TiMnTe4 (C2/m) was studied in r2SCAN+rVV10, where its E_form equals -0.59 eV/atom.
Within DFT (r2SCAN), YPdAs (P-62m) is found to have a worst-axis resistivity scaling figure of merit ρ0 × λ of 174 ×10⁻¹⁶ Ω m².